YCuPb (P63mc) (r2SCAN structure) was studied in HSE06 + Boltzmann transport with a constant mean free path (remark: the same calculation in r2SCAN missed its lab check; the mean Hall coefficient's sign depends on the scattering that is assumed; so anisotropic that a polycrystal's value can lie far from the mean), where its ordinary weak-field Hall coefficient at 295 K (negative if electron-like) (field along a) equals -31.2 ×10⁻¹⁰ m³/C, its ordinary weak-field Hall coefficient at 295 K (negative if electron-like) (field along c) equals 3.52 ×10⁻¹⁰ m³/C and its ordinary weak-field Hall coefficient at 295 K (negative if electron-like) (averaged over directions) equals -19.6 ×10⁻¹⁰ m³/C. Sr dopant on the Hf site at the 180° (100) domain wall in orthorhombic Pca2_1 HfO₂ (with the tetragonal pattern reversed and the polar layers in register, charge -2, defect at (0, 0, 0) of the non-polar parent's cell, one defect per 51 Å² of wall, wall moving with oxygen crossing the cation plane) was studied in PBEsol on r2SCAN+rVV10 geometries (remark: not checked against measurements; uncorrected for its images' field, which can attract the wall), where its barrier for the wall to step through the defect (easier direction) equals 0.088 eV, its barrier for the wall to step through the defect (harder direction) equals 0.316 eV, its highest overall climb for the wall to pass the defect (easier direction) equals 0.456 eV and its highest overall climb for the wall to pass the defect (harder direction) equals 0.518 eV.